Calculated properties

formula & space group & case & functional & remark & result \\
\hline
VNi$_3$Si$_2$ & P$\bar{6}$m2, hexagonal & - & GGA-PBEsol & - & DOS near E$_F$ (about ±0.2 eV) 0.769 states/eV per atom \\
GaAl$_2$C & P6$_3$/mmc, hexagonal & - & vdW-DF-C09 & - & DOS near E$_F$ (about ±0.2 eV) 0.247 states/eV per atom \\
FeMg$_6$Ge$_2$ & P$\bar{6}$2m, hexagonal & under biaxial strain of -4.5% in the (11$\bar{2}$0) plane & HSE03 & - & DOS near E$_F$ (about ±0.2 eV) 0.280 states/eV per atom; spin polarization P close to the Fermi level -18.30 %; largest single-site spin moment (m$_{max}$) 3.043 μ_B \\
CrV$_3$P$_4$ & Pm, monoclinic & under biaxial strain of +2% in the (001) plane & r²SCAN & - & DOS near E$_F$ (about ±0.2 eV) 0.542 states/eV per atom; mean in-plane stress σ$_∥$ (positive = tensile) 4.813 GPa \\
CdHgZnTe$_3$ & I4mm, tetragonal & P = 1 GPa & GGA-PBEsol & - & DOS near E$_F$ (about ±0.2 eV) 0.452 states/eV per atom \\
La$_2$CuAu$_3$Sn$_4$ & P$\bar{4}$m2, tetragonal & - & LDA & - & DOS near E$_F$ (about ±0.2 eV) 0.399 states/eV per atom \\
NbTiN & P4/nmm, tetragonal & in the NbCrN lattice & AM05 & - & DOS near E$_F$ (about ±0.2 eV) 0.618 states/eV per atom \\
Hf$_3$Te$_4$ & R$\bar{3}$m, rhombohedral & - & HSE & - & DOS near E$_F$ (about ±0.2 eV) 0.629 states/eV per atom \\
TiOCl (titanium(III) oxychloride) & Pmmn, orthorhombic & uniaxial strain ε = -1.5% along [010] & r2SCAN+rVV10 & doubtful: the average over energy may be far from the value at the Fermi level itself, and can even change the other way & DOS near E$_F$ (about ±0.2 eV) 0.504 states/eV per atom \\
TaNbNiAl$_5$ & Pmm2, orthorhombic & - & optPBE-vdW & - & DOS near E$_F$ (about ±0.2 eV) 0.649 states/eV per atom \\
MoRh4Cu & I422 & - & HSE & - & DOS near E$_F$ (about ±0.2 eV) 0.682 states/eV per atom \\
Ta2GaC MAX phase & P63/mmc & +0.75% uniaxial strain along [1-100] & GGA-PBEsol & - & DOS near E$_F$ (about ±0.2 eV) 0.381 states/eV per atom; strain energy 0.629 meV atom⁻¹; applied uniaxial stress (σ > 0 for tension) 1.962 GPa \\